DFT-HSE06 gives a freestanding sheet of yttrium iodide (YI3) an ionisation energy of 6.36 eV.
DFT-PBEsol predicts that a freestanding sheet of lead iodide (PbI2) has an ionisation energy of 6.32 eV.
DFT-PBEsol gives a sheet of As5P (remark: doubtful) an ionisation energy of 4.10 eV.
DFT-PBEsol predicts that a freestanding sheet of Sn2GeSe6 (under an in-plane biaxial strain of +1%) has an ionisation energy of 5.88 eV.
DFT-PBEsol gives a freestanding sheet of PbFI (εyy = +2%, other strain components zero, y in-plane and ⊥ shortest lattice vector) an ionisation energy of 6.53 eV.
DFT (LDA) predicts that a sheet of InTe has an ionisation energy of 5.66 eV.
r2SCAN+rVV10 predicts that a sheet of SnGeBi4Se8 (remark: doubtful) has an ionisation energy of 5.80 eV.